Task: estimate the DFT (PBEsol) result for ScAg2Ga [P4/mmm].
Answer: bulk resistivity × MFP, directional mean 13.83 10⁻¹⁶ Ω m², ab-plane ρ × λ 11.94 10⁻¹⁶ Ω m², c-axis resistivity–mean free path product 20.22 10⁻¹⁶ Ω m² and Poisson's ratio νH in the Hill approximation 0.416